Simulation summary

With LDA, we obtain for LuMoO4Br (P-1) (+1.6% uniaxial strain along [001]) a calculated minimum direct band gap of 2.262 eV.
With r2SCAN+D4, we obtain for CsCN (Pmmn) a mean atomic volume of 31 Å^3/atom.